First-principles data

When monoclinic YInTe₂ in P2/m, No. 10 is calculated with r2SCAN+rVV10, the field gradient Vzz (In) is 6.62 ×10²¹ V/m², the field gradient's asymmetry (In) is 0.76, the quadrupole coupling size (In) is 124 MHz and the highest NQR line (In) is 19.6 MHz.
We ran r²SCAN on monoclinic CaYP₇O₂₀ in C2/c, No. 15 and found that its bulk modulus is 43 GPa.
When rhombohedral Y₄NS₂ in R3̄m, No. 166 is calculated with HSE06, the sizes of the largest moments within atomic spheres (Y) is 0.19 μB.
We ran r²SCAN on orthorhombic GdNiSn in Pnma, No. 62 and found that its largest spin moment within a sphere is 7.12 μB and its best other order less best altermagnet is -6.5 meV per magnetic atom.
When Nb6CrGa in Pm-3 is calculated with r²SCAN, the volume is 17 Å³ per atom.
When Sr2ScWO6 in P21/c is calculated with r2SCAN+U, the Neel temperature is 14 K, the mean field temperature is 23 K, the Curie Weiss temperature is 14 K, the magnon bandwidth is 21 meV, the fastest magnon speed is 5.1 km/s and the slowest magnon speed is 1.7 km/s.
When orthorhombic BaLaCuTeSe₂ in Cmcm, No. 63 is calculated with r2SCAN+rVV10, the distance to the next valence band is 0.09 eV.
When cubic La₂₀Co₈C₁₂Te₇ in Fm3̄m, No. 225 is calculated with r²SCAN, the formation energy is -0.8 eV per atom.
We ran r2SCAN+U shifted to the HSE06 gap on Mg30MnVO32 in P4/mmm and found that its refractive index at long wavelengths is 1.73, its electronic permittivity is 2.98, its refractive index at 589 nm is 1.74, its birefringence at long wavelengths is 0.012, its birefringence at 589 nm is 0.016 and its Abbe number is 54.
When VNi5Zn2 in I4/mmm is calculated with r²SCAN (remark: metallic, and in good metals electrons carry most of the heat), the bulk over shear modulus is 2.12, the longitudinal sound speed is 6.06 km/s, the transverse sound speed is 3.26 km/s, the mean sound speed is 3.64 km/s, the Debye temperature is 484 K and the minimum lattice thermal conductivity is 1.4 W/(m K).
We ran r²SCAN on monoclinic Zr₂Co₂Zn₃ in C2/m, No. 12 and found that its resistivity times mean free path along worst axis is 27.8 ×10⁻¹⁶ Ω m².
When rhombohedral Nb₃V₈Pt in R3m, No. 160 is calculated with r²SCAN, the states at the Fermi level is 0.93 per eV per atom.
We ran r²SCAN on rhombohedral Rh₃B₂ in R3̄c, No. 167 and found that its electrons per atom (filled shells, Rh 4d) is 8.2, its band centre from the Fermi level (filled shells, Rh 4d) is -2.92 eV, its electrons per atom (filled shells, B 2p) is 2.3 and its band centre from the Fermi level (filled shells, B 2p) is -4.66 eV.
When trigonal CsCeMo₂O₈ in P3̄m1, No. 164 is calculated with r2SCAN+U, the electron density of states mass is 2.4 m_e, the effective density of conduction states at 300 K is 9.2e+19 per cm³, the distance to the next conduction band of its spin is 0.00 eV, the distance to the conduction bottom of the other spin is 0.04 eV, the hole density of states mass is 25 m_e and the effective density of valence states at 300 K is 3.1e+21 per cm³.
We ran r²SCAN on cubic Ti₆In₂CO in Fm3̄m, No. 225 and found that its states at the Fermi level per eV per atom of its element (Ti 3d) is 0.77, its states at the Fermi level per eV per atom of its element (In 5s) is 0.005, its states at the Fermi level per eV per atom of its element (In 5p) is 0.088, its states at the Fermi level per eV per atom of its element (C 2p) is 0.054 and its states at the Fermi level per eV per atom of its element (O 2p) is 0.057.
When BaBi2S4 in Cmcm is calculated with r2SCAN+rVV10, the band centre from the valence band top (filled shells, S 3p) is -1.99 eV.